Calculated properties

Within PBEsol ΔSCF on r²SCAN+rVV10 geometries, a C atom (in C2H4O; bonded to 3 H and C) of reacted MeCHO (inserted into a surface Si-O bond) on non-crystalline SiO$_2$ carrying 4.1 fluorine atoms per nm² of surface (at a coverage of 0.69/nm²) (remark: not checked against measurements; one small patch, and a learned potential made the glass; the surface is metastable, as it has a lower form; other products may be lower) is found to have a core-level C 1s binding-energy shift (relative to C bonded to 3 H and C in gaseous MeCHO) of -0.89 eV.

Within PBEsol ΔSCF on r²SCAN+rVV10 geometries, a C atom (in C12H10Mo; bonded to 2 C and Mo, and to 2 Ru of the surface; one of 2 alike) of reacted Mo(C6H6)2 (split into C12H10Mo (on Ru) and 2 × H (on Ru)) on uncovered (0001) face of ruthenium (at a coverage of 0.99/nm²) (remark: not checked against measurements; other products may be lower) is found to have a core-level C 1s binding-energy shift (relative to C bonded to H, 2 C and Mo in gaseous Mo(C6H6)2, after adding the adsorbate-free surface's work function) of -0.61 eV.

A C atom (in CH3S; bonded to 3 H and S) of reacted MeSH (split into CH3S (on Mo) and H (on Mo)) on Mo(110) surface with a 1/2 ML (2×1) oxygen overlayer in threefold sites (at a coverage of 0.89/nm²) was studied in RPBE ΔSCF on r²SCAN+rVV10 geometries (remark: not checked against measurements; other products may be lower), where its core-level C 1s binding-energy shift (relative to C bonded to 3 H and S in gaseous MeSH, after adding the adsorbate-free surface's work function) equals -2.07 eV.